Simulation summary

- rhombohedral CSi4 (space group R3m): PET-OMat-S (machine-learned potential) lowest zone-center optical phonon frequency (negative if imaginary) 84.86 cm^-1
- tetragonal AlPtW6 (space group P-4m2): EAM (force field) lowest zone-center optical phonon frequency (negative if imaginary) 72.73 cm^-1
- tetragonal In2LuGe (space group P4/mmm): PBEsol lowest zone-center optical phonon frequency (negative if imaginary) 51.41 cm^-1
- chalcopyrite-type ZnGeP2, uniaxial strain ∥ [001]: +1.5%, transverse dimensions constant: PBEsol lowest zone-center optical phonon frequency (negative if imaginary) 93.60 cm^-1, average electronic part of the relative permittivity 12.39, directionally averaged long-wavelength refractive index 3.520; vs experiment: unstrained ZnGeP2 (chalcopyrite, I-42d): electronic permittivity 10.07, refractive index 3.09
- trigonal SiGe (space group P3m1), ε_biax = +3.6% in the (0001) plane, all other strains zero: GFN1-xTB (tight binding) lowest zone-center optical phonon frequency (negative if imaginary) 59.30 cm^-1
- Na2S (space group Fm-3m): PET-OMat-S (machine-learned potential) lowest zone-center optical phonon frequency (negative if imaginary) 178.8 cm^-1
- hexagonal Na3Sb (space group P6_3/mmc), [1-100] axis strained uniaxially by +3%: PET-OMat-S (machine-learned potential) lowest zone-center optical phonon frequency (negative if imaginary) 38.55 cm^-1
- chalcopyrite AlAgS2 (space group I-42d): PBEsol lowest zone-center optical phonon frequency (negative if imaginary) 34.82 cm^-1
- Sb2Te3, two-dimensional structure, uniaxial strain of +1.6% parallel to the shortest primitive vector: PBE lowest zone-center optical phonon frequency (negative if imaginary) 44.44 cm^-1
- cubic SnHfSr2O6 (space group Fm-3m): PBE lowest zone-center optical phonon frequency (negative if imaginary) -146.9 cm^-1
- trigonal WZrN2 (space group P-3m1): SevenNet-l3i5 (machine-learned potential) lowest zone-center optical phonon frequency (negative if imaginary) 76.35 cm^-1
- rhombohedral CoNiC2O6 (space group R-3): PET-OMat-S (machine-learned potential) lowest zone-center optical phonon frequency (negative if imaginary) 196.6 cm^-1
- BC8 Si, -1% (001) biaxial strain: EDIP (force field) lowest zone-center optical phonon frequency (negative if imaginary) 75.52 cm^-1
- Y2BiO2 (space group I4/mmm): r²SCAN lowest zone-center optical phonon frequency (negative if imaginary) 58.61 cm^-1
- orthorhombic Sn3SiO8 (space group Immm): PBEsol lowest zone-center optical phonon frequency (negative if imaginary) 98.86 cm^-1, average electronic part of the relative permittivity 4.364, directionally averaged long-wavelength refractive index 2.089
- rhombohedral SnPtBi2O6 (space group R-3): SevenNet-0 (machine-learned potential) lowest zone-center optical phonon frequency (negative if imaginary) -99.71 cm^-1
- TiTaAl2 (space group C2/m): LDA lowest zone-center optical phonon frequency (negative if imaginary) 97.55 cm^-1
- hexagonal LiI: PBEsol lowest zone-center optical phonon frequency (negative if imaginary) 28.81 cm^-1
- monoclinic InSe: r²SCAN+D3(BJ) lowest zone-center optical phonon frequency (negative if imaginary) 62.29 cm^-1
- Sn3Si5 (space group Cmm2): PET-OMat-S (machine-learned potential) lowest zone-center optical phonon frequency (negative if imaginary) 55.33 cm^-1
- CdZnHg2Te4 (space group P-42m): PBEsol lowest zone-center optical phonon frequency (negative if imaginary) 18.53 cm^-1
- trigonal AlGa2As2Sb (space group P3m1), [11-20] axis strained uniaxially by +1.5%: PET-OMat-S (machine-learned potential) lowest zone-center optical phonon frequency (negative if imaginary) 45.93 cm^-1
- rhombohedral Al2GaInO6 (space group R3): MACE-MPA-0+D3(BJ) (machine-learned potential) lowest zone-center optical phonon frequency (negative if imaginary) 162.9 cm^-1
- Ga-I, [010] axis strained uniaxially by +2%: PET-OMat-S (machine-learned potential) lowest zone-center optical phonon frequency (negative if imaginary) 62.67 cm^-1
- hexagonal MnZnNa2O4 (space group P-6m2): SevenNet-l3i5 (machine-learned potential) lowest zone-center optical phonon frequency (negative if imaginary) -64.64 cm^-1
- monoclinic VInCd2O6 (space group C2/m): PBEsol lowest zone-center optical phonon frequency (negative if imaginary) -109.0 cm^-1
- orthorhombic ZnHgSTe (space group Pmm2): PET-OMat-S+D3(BJ) (machine-learned potential) lowest zone-center optical phonon frequency (negative if imaginary) 28.06 cm^-1
- orthorhombic Os2ThB2 (space group Fddd), +1% (010) biaxial strain: PBEsol lowest zone-center optical phonon frequency (negative if imaginary) 59.35 cm^-1
- trigonal Se, [11-20] axis strained uniaxially by -0.75%: revPBE+D3 lowest zone-center optical phonon frequency (negative if imaginary) 108.9 cm^-1
- trigonal MoWSTe3 (space group P3m1), [1-100] axis strained uniaxially by -1.2%: rVV10 lowest zone-center optical phonon frequency (negative if imaginary) 23.17 cm^-1
- orthorhombic Ni4PdPtFe2 (space group Amm2): EAM (force field) lowest zone-center optical phonon frequency (negative if imaginary) 83.48 cm^-1
- HgZn3Se2Te2 (space group Pm): Stillinger-Weber (force field) lowest zone-center optical phonon frequency (negative if imaginary) 51.81 cm^-1